Calculated properties

formula  space group  method  result
C₃H₅ClN₂O  P2₁/c  r2SCAN+rVV10  E_above_hull 346 meV per atom; atomization energy per atom 4.29 eV per atom; D_calc 1.65 g/cm^3
Ca1 Cl1 Se1 Tl1  R3m  r2SCAN+rVV10  E_above_hull 21 meV per atom; atomization energy per atom 3.92 eV per atom; D_calc 5.09 g/cm^3; SOC-corrected formation energy -1.746 eV per atom